First-principles data

Task: estimate the r²SCAN+D3(BJ) result for C10H8N6 (P21) (at p = 1.5 GPa) (remark: doubtful).
Answer: mean electron effective mass 5.70 electron masses